First-principles data

At the RPBE level, B2 IRb (+1% biaxial strain parallel to (001)) shows a strain energy of 0.685 meV atom⁻¹ and a mean biaxial stress (tension positive) of 0.216 GPa.
According to HSE06@PBE, Li₈O₆Pb (space group R-3, No. 148) has a theoretical Eg (direct) of 4.207 eV.
At the DFT-PBEsol level, Pb3C2Ge (space group Cmc21) (at 2 GPa) shows a DOS within ~0.4 eV of EF of 0.351 states/eV per atom.
According to r2SCAN+rVV10, Ge₃S₄Sn (space group C2/m, No. 12) (remark: doubtful: it includes the strain energy of another functional's geometry) has a formation energy of -0.3 eV/atom.